formula, space group, case, functional, remark, result
the reaction CH2N* → HCN* + H* on Ru(10-11), -, -, RPBE//rev-vdW-DF2, not checked against measurements, ΔE_rxn (species adsorbed separately) -0.14 eV
clean α-Al2O3(0001), -, "C atom (bonded to 3 H and N; one of 4 alike) of intact adsorbed W(NtBu)2(NMe2)2, adsorption density 0.73 nm⁻²", PBEsol ΔSCF on r2SCAN+rVV10 geometries, "its lab check passed, but had no case like this", "C 1s BE (vs. E_vac of the adsorbate-free surface, one-point calibration to experiment) 290.78 eV"
indium gallium zinc oxide, R3m, "Ta replacing Zn, ordered structure, +3 charge state", r2SCAN meta-GGA, -, Ta displacement from the ideal lattice site 0.00 Å
amorphous SiO2 film surface with an areal OH density of 4.1/nm², -, "HfCl4 adsorbed on a full inhibitor layer of 1,3-dimethylimidazol-2-ylidene (bound by IMe + H* → C5H9N2*; 0.7 per nm²), in-plane cell area 1.45 nm², pressure of the gas 10 Pa", transition-state theory on r2SCAN+rVV10, not checked against measurements; one patch of a glass that a learned potential made; the slab has a lower form; with estimated vibrations, "lg θeq for molecular adsorption at 250 °C, with no reactions considered 0.0"
amorphous In-Ga-Zn oxide (In:Ga:Zn = 1:3:2), -, "O atom (bonded to 2 Ga and 1 Zn at 1.87 to 2.01 Å), defect-free, quenched sample 2", r2SCAN with semicore states, such values missed their lab check; a learned potential made the glass, ¹⁷O quadrupole coupling C_Q (eQV_zz/h) 5.61 MHz
CCCCC* → CCC* + C2* over the Si-terminated (011) facet of PtSi (b < a < c), -, -, r2SCAN+rVV10//rev-vdW-DF2, the same calculation in rev-vdW-DF2 missed its lab check; a much lower path may exist, activation barrier relative to the adsorbed reactant 2.95 eV
the reaction SiH2N(CH3)2* → SiHN(CH3)2* + H* on Si/Ti-terminated C54-TiSi2(131) (axes a < b < c), -, -, r2SCAN+rVV10//rev-vdW-DF2, the same calculation in rev-vdW-DF2 missed its lab check, activation barrier relative to the adsorbed reactant 0.86 eV
bare Mo(110), -, "reaction HfCp(NMe2)3 → Hf(C5H5)(NMe2)2* + NMe2* (HfCp(NMe2)3 = (cyclopentadienyl)tris(dimethylamido)hafnium), 1.12 nm² cell", optB88-vdW//r2SCAN+rVV10, r2SCAN+rVV10 missed its lab check on barriers; crowded by its periodic images, activation barrier from the adsorbed state 0.63 eV; ΔETS (vs. separated reactants) -2.26 eV
otherwise H-terminated Si(001)-(2×1) with a top layer of Ge, -, "reaction SiHCl* → Si* + HCl(g) (elimination from an adsorbed fragment; the group's Cl leaves with one of its own H atoms) bridging the two atoms of one dimer (Ge and Ge), surface cell area 2.36 nm²", RPBE//r2SCAN+rVV10, not checked against measurements, activation energy barrier (Ea) 2.37 eV; backward barrier from the adsorbed products 0.47 eV
amorphous Ga-Zn mixed oxide with a molar Ga-to-Zn ratio of 1:1, -, H on metal at an O vacancy holding two H (charge 0), LAK on r2SCAN geometries, "such values missed their lab check, which had only other elements; a learned potential made the glass", "²H quadrupole coupling e²qQ/h (C_Q), average magnitude over 4 sites 0.062 MHz; min. absolute ²H QCC (C_Q, 4 sites) 0.044 MHz; maximum magnitude of the ²H quadrupolar coupling constant C_Q over 4 sites 0.083 MHz; 1σ scatter of absolute ²H C_Q values over 4 sites 0.019 MHz"
"NiSi(010) (Pnma, b < a and b < c) with 7.1 Br atoms per nm² adsorbed on the clean surface", -, surface unit cell of 1.13 nm², r2SCAN+rVV10, "a rebuilt layer, which a real surface needn't reach; the starting surface has a lower form", electron work function 5.13 eV; ΔΦ relative to the unmodified surface 0.34 eV
ferroelectric t-PbTiO3(001) (P4mm) between (001)-oriented iridium plates with no voltage across them, -, "17 cation planes thick, ending in PbO, fcc Ir strained to fit the film, abrupt single-domain model", r2SCAN+rVV10, not checked against measurements, minimum principal strain of the electrode matched to the film (tensile positive) 0.8 %; first principal strain ε1 of the electrode lattice-matched to the film (tension positive) 0.8 %
HF-induced Si–Si bond scission in the silicon model cluster Si(SiH3)2(OH)–SiH3 in the aqueous phase, -, "3 added explicit waters, c(etchant) = 1 mol/L, along the associative path", LC-ωPBE-D3(BJ)/SMD//B3LYP-D4, this method missed its lab check, "overall free-energy barrier ΔG‡ (25 °C, largest climb from the reactants or any earlier minimum) 110.1 kJ/mol; base-10 logarithm of the per-bond Eyring rate in s⁻¹ at 25 °C and an etchant concentration of 1 mol L⁻¹ -6.5"
bare (110)-oriented tungsten surface, -, "N atom (in C6H17N3Si; bonded to 2 C and Si) of reacted SiH(NMe2)3 (split into C6H18N3Si (on W) and H (on W)), adsorption density 0.88 nm⁻²", r2SCAN on r2SCAN+rVV10 geometries, other products may be lower; the hole is probably overscreened in this small cell, "final-state partial charge on N from Bader analysis, including the charge of the core hole -1.32 e; adsorbate Bader electron gain in the core-hole state (overstates charge transfer) 0.62"
"Cr substitution at W paired with a neighbouring H adatom, free-standing 2D 2H-WSe2", -, -, rev-vdW-DF2, the same atoms are lower as another defect; its spin or shape changed in this method; not checked against measurements, "E_bind (neutral pair from neutral constituents, positive means attraction) 0.64 eV"
free-standing (110) slab of monoclinic (P21/c) HfO2 with 8 cation layers, -, "biaxial strain ε = +3%, bare surfaces", r2SCAN+rVV10, not checked against measurements, mean d(M–O_2c) at the surface 1.98 Å; mean net Bader charge of surface O coordinated to 2 metal atoms -1.25 e; mean d(M–O_3c) at the surface 2.13 Å; mean net Bader charge of surface O coordinated to 3 metal atoms -1.31 e